We ran MACE-MPA-0 (machine-learned potential) on a sheet of ScSbSe2Te (+2% in-plane biaxial strain) and found that its E_strained − E_unstrained is 6.010 meV/atom and its mean in-plane stress (σxx + σyy)/2 (negative in compression) is 1.620 N/m.
We ran PET-OMat-S (machine-learned potential) on FeCoPtNi in Pmmm (uniaxial strain ∥ [001]: +0.8%) and found that its E_strained − E_unstrained is 0.497 meV/atom and its axial stress under uniaxial loading (tensile positive) is 1.597 GPa.
We ran PET-OMat-S+D3(BJ) (machine-learned potential) on BST50 in Pmm2 (+1% equibiaxial strain in (100), other strain components zero) and found that its E_strained − E_unstrained is 2.244 meV/atom and its mean in-plane stress σ∥ (positive = tensile) is 2.774 GPa.
We ran PET-OMat-S (machine-learned potential) on CoAuIn2 in Cmmm ((100) biaxial strain, ε = +1%) and found that its E_strained − E_unstrained is 1.325 meV/atom and its mean in-plane stress σ∥ (positive = tensile) is 1.008 GPa.
When tetragonal copper cadmium germanium selenide ((001) biaxial strain, ε = -2.4%) is calculated with DFT-PBEsol, the E_strained − E_unstrained is 6.029 meV/atom.
When SiGe7 in Pmm2 (shear strain of +0.75% between the [100] and [010] directions) is calculated with GFN1-xTB (tight binding), the E_strained − E_unstrained is 0.115 meV/atom and the shear stress component is 0.208 GPa.
We ran DFT-PBE on HfTiSn2O8 in P3m1 (uniaxial strain ∥ [0001]: +0.5%) and found that its E_strained − E_unstrained is 0.105 meV/atom and its axial stress under uniaxial loading (tensile positive) is 0.274 GPa.
We ran PET-OMat-S (machine-learned potential) on YScInN3 in Cm (shear strain of +4.5% between the [001] and [010] directions) and found that its E_strained − E_unstrained is 8.904 meV/atom and its shear stress component is 4.781 GPa.
We ran Tersoff (force field) on GeSi7 in R3m ((0001) biaxial strain, ε = -0.75%) and found that its E_strained − E_unstrained is 1.527 meV/atom and its mean in-plane stress σ∥ (positive = tensile) is -1.614 GPa.
We ran DFT-PBEsol on ScAlO3 in R3c (+0.8% biaxial strain in the (0001) plane) and found that its E_strained − E_unstrained is 1.774 meV/atom and its mean in-plane stress σ∥ (positive = tensile) is 3.763 GPa.
When W2Al in P4_2/mnm ((110) biaxial strain, ε = -0.5%) is calculated with EAM (force field), the E_strained − E_unstrained is 1.099 meV/atom and the mean in-plane stress σ∥ (positive = tensile) is -2.144 GPa.
We ran DFT-PBE on a sheet of GST124 (+1.5% in-plane biaxial strain) and found that its E_strained − E_unstrained is 2.933 meV/atom and its mean in-plane stress (σxx + σyy)/2 (negative in compression) is 1.518 N/m.
When ReO3-type tungsten trioxide (uniaxial strain ∥ [110]: -1%) is calculated with DFT-PBE, the E_strained − E_unstrained is 1.018 meV/atom and the axial stress under uniaxial loading (tensile positive) is -2.351 GPa.
When CrTiCN in Cm ((001) biaxial strain, ε = +2.4%) is calculated with DFT-PBEsol (remark: doubtful), the E_strained − E_unstrained is 18.44 meV/atom.
We ran MACE-MPA-0+D3(BJ) (machine-learned potential) on La2PbTiO6 in R-3 (+2.4% biaxial strain in the (0001) plane) and found that its E_strained − E_unstrained is 16.28 meV/atom and its mean in-plane stress σ∥ (positive = tensile) is 7.032 GPa.
When Cd2Zn2S3Se in P3m1 (+1.5% biaxial strain in the (0001) plane, other dimensions held) is calculated with MACE-MPA-0 (machine-learned potential), the E_strained − E_unstrained is 3.884 meV/atom and the mean in-plane stress σ∥ (positive = tensile) is 1.665 GPa.